Crystal	Symmetry	System	Functional	Remark	Result	expt.
FeAsS	P21/c	(100) surface, 10.4 Å film	DFT-PBEsol	doubtful	EA 4.66 eV	-
beta-HgS (110) surface	-	slab thickness = 8.3 Å	DFT-PBEsol	-	ionization potential (IP) 5.54 eV	HgS (phase not stated): ionisation energy = 5.9 eV (photoelectric threshold)
Ta3WN4	P-6m2	-	SCAN	-	DOS within ~0.4 eV of EF 0.242 states/eV per atom	-
LiSnCl3	R3c	substitutional magnesium impurity at the lithium site, substituted fraction x = 1/6	HSE06@PBE	-	calculated largest Eg near the Fermi energy 2.651 eV; calculated electronic gap between occupied and empty levels 1.291 eV; total spin moment per cell 1 μB; largest local spin magnetic moment μ_spin 0.245 μB	-
Ga6BiPO14	R3m	-	DFT-PBE	-	average electron effective mass 0.55 m_e	-
WCrPN	P3m1	-	PET-OMat-S (machine-learned potential)	-	Voigt–Reuss–Hill shear modulus 139.8 GPa; isotropic Young's modulus in the Voigt–Reuss–Hill (VRH) scheme 348.8 GPa; elastic stiffness c11 356.5 GPa; elastic stiffness c12 118.9 GPa; elastic stiffness c13 171.9 GPa; elastic stiffness c33 475.2 GPa	-
Li3TlTe2Se	P4/mmm	-	DFT (r2SCAN)	-	volume per atom 28.8 Å^3/atom	-
bronze-phase TiO2 (100) surface	-	slab thickness = 11.7 Å	Buckingham (force field)	-	surface energy 1.20 J/m²	TiO2 (rutile, P42/mnm): mean surface energy = 2.2 J/m² (anhydrous surface)
AlN	F-43m	Ge substituting for Al, 1 in 27	revPBE+D3	doubtful	total spin moment per cell 0.325 μB; largest local spin magnetic moment μ_spin 0.013 μB	-
CoNi2Al3	P-3m1	neutral Ni-on-Al antisite (next to 2 Co and 6 Ni), 36-atom cell, from the pure elements	PET-OMat-S (machine-learned potential)	-	defect formation energy 1.03 eV	-
Sn3GeSe8	P2/m	sheet, 1 layer	r2SCAN+D3(BJ)	-	average nearest-neighbor distance ⟨dNN⟩ 2.646 angstrom; thickness excluding van der Waals radii 3.223 angstrom; a 3.768 angstrom; unit-cell edge length b 13.04 angstrom	-
Sn2Pt2S3Se5	Pm	-	HSE06@PBE	-	calculated Eg^dir 1.470 eV	-
AuAlAsBr (010) surface	Cc	slab thickness = 18.2 Å	DFT-PBEsol	-	EA 3.59 eV	-
InAl5N6	P3m1	-	LAK	-	calculated largest Eg near the Fermi energy 2.145 eV; calculated electronic gap between occupied and empty levels 2.145 eV	-
TiN	I4/mmm	neutral titanium vacancy, (001)-oriented, in-plane biaxial strain of -4.5%, supercell size 32 atoms	DFT-PBEsol	-	DOS within ~0.4 eV of EF 0.362 states/eV per atom	-
R8 Ge (11-20) surface	R-3	hydrogen-terminated film, 12.5 Å thick	DFT (LDA)	-	calculated bandgap 0.21 eV	-
MnZnSe2	P3m1	(11-20) surface, 6.1 Å film	DFT-PBEsol	-	largest local spin magnetic moment μ_spin 4.190 μB	-
HfZr3Si4S4	I4mm	neutral silicon self-interstitial, 24-atom cell, μi = μi(pure element)	PET-MAD-S 1.6 (machine-learned potential)	-	defect formation energy 4.39 eV	-
GaAlAs2 (010) surface	Cm	slab thickness = 10.1 Å	DFT-PBE	doubtful: it includes the strain energy of another functional's geometry	surface energy 0.64 J/m²	-
MgCd2Te3 (010) surface	Imm2	slab thickness = 13.7 Å	HSE06@PBE	-	calculated bandgap 2.35 eV	-
In5P2As3	R3m	-	MACE-MPA-0+D3(BJ) (machine-learned potential)	-	formation energy -0.18 eV atom⁻¹	-
inverse spinel MgFe2O4	Imma	-	HSE03	-	calculated largest Eg near the Fermi energy 2.509 eV; calculated electronic gap between occupied and empty levels 2.509 eV; largest local spin magnetic moment μ_spin 4.209 μB	MgFe2O4 (spinel, Fd-3m): ordered moment = 3.89 μB (for Fe, Fe3+ on tetrahedral A site, 14 mol% Mg on A sites, neutron diffraction)
TiMoRe2 (110) surface	Fm-3m	slab thickness = 6.6 Å	DFT-PBE	-	average nearest-neighbor distance ⟨dNN⟩ 2.641 angstrom; slab thickness between the outermost nuclei 4.538 angstrom; shortest nearest-neighbor distance 2.603 angstrom	-
PtPd5Si3 (010) surface	Amm2	slab thickness = 5.6 Å	DFT (r2SCAN)	-	surface energy 1.59 J/m²	-